With DFT (PBEsol), we obtain for a (010) slab of orthorhombic Pb3CdSeTe3 [Amm2, #38] (17.6 Å film) a conduction band minimum below the vacuum level of 4.15 eV.
With MACE-MPA-0 (machine-learned potential), we obtain for tetragonal SrRhNiSb2 [P4/nmm, #129] a lowest zone-center optical phonon frequency (negative if imaginary) of 55.74 cm⁻¹.
With r2SCAN meta-GGA, we obtain for Sn substituting for Si (site 2 of 3) in CoSi4 [P3121] (1 in 24) an average DOS within approximately ±0.4 eV of the Fermi level of 0.210 states/eV per atom.
Calculations on trigonal Fe3Co5 [P3m1, #156] with MEAM (force field) yield a lowest zone-center optical phonon frequency (negative if imaginary) of 51.30 cm⁻¹.
With DFT-LDA, we obtain for the (110) surface of WMoAl2 [P4mm] (9.1 Å film) an average DOS within approximately ±0.2 eV of the Fermi level of 0.509 states/eV per atom.
Calculations on a neutral Si-on-Cu antisite in Cu2MnSiS4 [Pmn21] (32-atom cell) with r2SCAN50 yield a computed largest Eg near the Fermi energy of 4.275 eV, a computed energy of the lowest unoccupied state relative to the highest occupied state of 4.275 eV, a total magnetic moment per cell of 19 Bohr magnetons and a largest local spin magnetic moment μ_spin of 4.592 Bohr magnetons.
With HSE06 hybrid DFT, we obtain for HfTiGe2O8 [Cm] a computed largest Eg near the Fermi energy of 4.602 eV and a computed energy of the lowest unoccupied state relative to the highest occupied state of 4.602 eV.
In the lab, Al (Fm-3m) shows a mean surface energy of 0.98 J/m². With HSEsol, we obtain for the (10-11) surface of hcp Al [P63/mmc] (6.5 Å film) (remark: doubtful: it includes the strain energy of another functional's geometry) a surface energy γ of 0.94 J m⁻².
With r2SCAN+rVV10, we obtain for Ir2Rh9Pt [P4/mmm] an average DOS within approximately ±0.4 eV of the Fermi level of 1.237 states/eV per atom.
Calculations on the neutral V_N defect in trigonal Sc4Ga2CN [P-3m1, #164] (32-atom cell, from the pure elements) with vdW-DF2 (remark: doubtful: it includes the strain energy of another functional's geometry) yield a ΔEf of 4.66 eV.
With DFT (PBEsol), we obtain for monoclinic K2HgSeTe [P21/m, #11] (remark: without LO-TO splitting) a highest-frequency Γ mode without LO–TO splitting of 204 cm⁻¹.
With r2SCAN meta-GGA, we obtain for a (100) slab of tetragonal Ta4N5 [I4/m, #87] (13.6 Å film) an average DOS within approximately ±0.2 eV of the Fermi level of 0.273 states/eV per atom.
Calculations on the Li_Si defect in tetragonal SiO2 [I-42d, #122] (12.5% Li) with r2SCANh (remark: doubtful: the k-mesh, or the interpolation on it, may be too coarse) yield a computed energy of the lowest unoccupied state relative to the highest occupied state of 0.360 eV.
Calculations on the (101) surface of Sc3Ni2Ga [P4/mmm] (12.0 Å film) with OFR2 yield an average DOS within approximately ±0.2 eV of the Fermi level of 0.622 states/eV per atom.
With HSE06 hybrid DFT, we obtain for orthorhombic Fr3CsCuBr3 [Amm2, #38] a hole eff. mass (directional harmonic avg.) of 1.902 m_0 and a mixing enthalpy with respect to Cmmm Fr4CuBr3 and Cmmm Cs4CuBr3 of 0.757 meV per atom.
Calculations on a neutral O interstitial in SrScPt2Zn [I-4m2] (25-atom cell) with DFT (PBEsol) yield an average DOS within approximately ±0.4 eV of the Fermi level of 0.474 states/eV per atom.
Calculations on monoclinic Hf2Fe7 [C2/m, #12] with optPBE-vdW yield an average DOS within approximately ±0.4 eV of the Fermi level of 1.002 states/eV per atom, a spin polarization around the Fermi energy of -24.16 % and a largest local spin magnetic moment μ_spin of 2.244 Bohr magnetons.
With r2SCAN+D3(BJ), we obtain for the neutral Cu_i defect in monoclinic Ga3P2As [Cc, #9] (36-atom cell, from the pure elements) a ΔEf of 2.49 eV.
With r2SCAN+rVV10, we obtain for orthorhombic YMn2PN [Cmcm, #63] a heat of formation of -1.12 eV/atom.
With TASK, we obtain for the Bi_Ni defect (6-fold site) in hexagonal Ni2Mo3O8 [P63mc, #186] (1 in 4) (remark: doubtful: the cells may differ in a second way, such as a distortion that only some of them made, so their differences needn't come from the stated change) a largest local spin magnetic moment μ_spin of 1.655 Bohr magnetons.
With DFT (PBEsol), we obtain for ZrSi2 [Cmcm] an average DOS within approximately ±0.4 eV of the Fermi level of 0.267 states/eV per atom.
With r2SCAN+SOC, we obtain for the neutral V_Pt defect (site 5 of 5) in monoclinic La2Pt8P [Cm, #8] (33-atom cell, from the pure elements) (remark: doubtful: it includes the strain energy of another functional's geometry) a ΔEf of 2.00 eV.
With PET-OMat-S (machine-learned potential), we obtain for the neutral V_Ni defect in tetragonal Sc4NiCu3 [P4/mmm, #123] (32-atom cell, from the pure elements) a ΔEf of 1.49 eV.
Calculations on the Pt_Ge defect in D03 Fe3Ge (1 in 8) with v2-sregTM (remark: doubtful) yield a total magnetic moment per cell of 53.35 Bohr magnetons.